We ran r2SCAN+D3(BJ) on C₂N₂Te₄ (No. 14) and found that its calculated Eg is 1.3 eV.

We ran HSE12s on In2AgSb (Amm2) and found that its calculated Eg is 0.0 eV.